DFT results

Q: What does r2SCAN+rVV10 give for amorphous Ta38Ga37Ti25 oxide (remark: a learned potential made the glass; this method failed its lab check; its conductivities tend to be low)?
A: The AF thermal conductivity at 300 K is 0.772 W m⁻¹ K⁻¹ and the thermal diffusivity α at 300 K is 0.327 mm²/s.

Q: What does DFT (r2SCAN) give for the oxygen self-interstitial (O_i) in amorphous O0.6La0.4 (mean over sites, Fermi level at the valence band's top, against O2 molecules) (remark: the same calculation in HSE06 failed its lab check; a learned potential made the glass)?
A: The ΔHf of the defect, charge state +1 is -0.48 eV, the ΔHf of the defect, charge state 0 is -0.25 eV, the ΔHf of the defect, charge state -1 is 0.78 eV and the ΔHf of the defect, charge state -2 is 1.22 eV.

Q: What does r2SCAN+rVV10 give for amorphous Ge15Se10Te75 (remark: a learned potential made the glass)?
A: The ρ is 5.403 g/cc, the Young's modulus of elasticity is 18.530 GPa, the mean coordination number (MCN) is 2.467, the average bond length d_avg is 2.704 angstrom and the formation energy per atom (E_form) is 0.060 eV atom⁻¹.

Task: estimate the r2SCAN+rVV10 result for amorphous La50Hf28Nb22 oxide (remark: a learned potential made the glass).
Answer: optical relative permittivity ε_opt 4.28 and εs 25.2

Task: estimate the r2SCAN+rVV10 result for amorphous As29Se71 (remark: a learned potential made the glass).
Answer: constant-volume specific heat (harmonic approximation, 500 K) 0.315 kJ/(kg K) and constant-volume specific heat (harmonic approximation, 600 K) 0.317 kJ/(kg K)

Q: What does r2SCAN+rVV10 give for amorphous Si0.7H0.11N0.11C0.08 (mass density 2.339 g cm⁻³) (remark: a learned potential made the glass)?
A: The Young's modulus of elasticity is 125.490 GPa, the average bond length d_avg is 2.167 angstrom, the formation energy per atom (E_form) is 0.012 eV atom⁻¹ and the pressure P is -1.350 GPa.

Task: estimate the r2SCAN+rVV10 result for amorphous As28Ge21Te29Se22 (remark: a learned potential made the glass).
Answer: mean Born effective charge of arsenic 0.66 e, mean Born effective charge of germanium 2.11 e, mean Born effective charge of selenium -1.57 e and mean Born effective charge of tellurium -0.88 e

Q: What does r2SCAN+rVV10 give for amorphous In0.59Zn0.27Ga0.14O1.365 (remark: a learned potential made the glass)?
A: The minimum thermal conductivity at 300 K (Cahill-Pohl model) is 0.90 W m⁻¹ K⁻¹, the Cahill–Pohl κ_min in the high-temperature limit is 1.0 W m⁻¹ K⁻¹, the longitudinal sound speed cL is 4.95 km s⁻¹ and the vT is 2.45 km s⁻¹.

Task: estimate the r2SCAN+rVV10 result for amorphous Sn47Zn30Zr23 oxide (remark: a learned potential made the glass).
Answer: mean Born effective charge of oxygen -2.21 e, mean Born effective charge of tin 4.12 e, mean Born effective charge of zinc 2.26 e and mean Born effective charge of zirconium 5.00 e

Task: estimate the DFT (r2SCAN) result for amorphous Co73Cu10Ta17 (remark: a learned potential made the glass; some cells are partly ordered).
Answer: constant-volume specific heat (harmonic approximation, 100 K) 0.183 kJ/(kg K), constant-volume specific heat (harmonic approximation, 150 K) 0.239 kJ/(kg K), constant-volume specific heat (harmonic approximation, 200 K) 0.266 kJ/(kg K), constant-volume specific heat (harmonic approximation, 250 K) 0.281 kJ/(kg K), constant-volume specific heat (harmonic approximation, 300 K) 0.290 kJ/(kg K) and constant-volume specific heat (harmonic approximation, 400 K) 0.299 kJ/(kg K)

Q: What does r2SCAN+rVV10 give for amorphous Ga0.3Ge0.3W0.2Zn0.2O1.85 (remark: a learned potential made the glass)?
A: The mean Born effective charge of gallium is 3.07 e, the mean Born effective charge of germanium is 3.49 e, the mean Born effective charge of oxygen is -1.82 e, the mean Born effective charge of tungsten is 4.79 e and the mean Born effective charge of zinc is 2.29 e.

Task: estimate the r2SCAN+rVV10 result for amorphous Al54La39Ta7 oxide (remark: a learned potential made the glass).
Answer: ρ 5.007 g/cc, Young's modulus of elasticity 94.747 GPa, average cation coordination number 5.443, average bond length d_avg 2.158 angstrom and formation energy per atom (E_form) -3.446 eV atom⁻¹

Task: estimate the DFT (r2SCAN) result for amorphous Cu66Si34 (remark: a learned potential made the glass; some cells are partly ordered).
Answer: constant-volume specific heat (harmonic approximation, 100 K) 0.279 kJ/(kg K), constant-volume specific heat (harmonic approximation, 150 K) 0.361 kJ/(kg K), constant-volume specific heat (harmonic approximation, 200 K) 0.405 kJ/(kg K), constant-volume specific heat (harmonic approximation, 250 K) 0.430 kJ/(kg K), constant-volume specific heat (harmonic approximation, 300 K) 0.445 kJ/(kg K) and constant-volume specific heat (harmonic approximation, 400 K) 0.461 kJ/(kg K)

Q: What does r2SCAN+rVV10 give for amorphous Si0.31Al0.23Sr0.23Zr0.23OxNy (N/(N+O) = 0.44) (remark: a learned potential made the glass)?
A: The minimum thermal conductivity at 300 K (Cahill-Pohl model) is 1.1 W m⁻¹ K⁻¹, the Cahill–Pohl κ_min in the high-temperature limit is 1.2 W m⁻¹ K⁻¹, the longitudinal sound speed cL is 6.12 km s⁻¹ and the vT is 3.28 km s⁻¹.

Task: estimate the r2SCAN+rVV10 result for amorphous Zr41Hf37Ge22 oxide (remark: a learned potential made the glass).
Answer: constant-volume specific heat (harmonic approximation, 100 K) 0.148 kJ/(kg K), constant-volume specific heat (harmonic approximation, 150 K) 0.226 kJ/(kg K), constant-volume specific heat (harmonic approximation, 200 K) 0.288 kJ/(kg K), constant-volume specific heat (harmonic approximation, 250 K) 0.334 kJ/(kg K), constant-volume specific heat (harmonic approximation, 300 K) 0.368 kJ/(kg K) and constant-volume specific heat (harmonic approximation, 400 K) 0.412 kJ/(kg K)

Q: What does hybrid DFT (HSE06) give for the oxygen self-interstitial (O_i) in amorphous O0.6364La0.1818Hf0.1818 (mean over sites, Fermi level at the valence band's top, against O2 molecules) (remark: this method failed its lab check; a learned potential made the glass)?
A: The ΔHf of the defect, charge state +1 is -0.54 eV, the ΔHf of the defect, charge state 0 is 0.19 eV, the ΔHf of the defect, charge state -1 is 2.41 eV and the ΔHf of the defect, charge state -2 is 3.69 eV.